amorphous InGaZnO4 (a-InGaZnO4), Zn atom (neighbours O at 1.85, 1.90 and 2.00 Å; nearest metal Zn at 3.00 Å; 2.04 Å from the defect) at an O vacancy (charge +2; the missing O was bonded to 1 Ga and 2 Zn; nearest metals Zn at 2.0 Å, Zn at 2.0 Å, Ga at 2.6 Å, Ga at 2.9 Å and In at 3.7 Å) by HSE06 on r2SCAN geometries (remark: such values missed their lab check; a learned potential made the glass; includes a lasting rearrangement of the glass) -> electric quadrupole interaction constant C_Q(⁶⁷Zn) 49.1 MHz, quadrupolar asymmetry parameter η_Q 0.62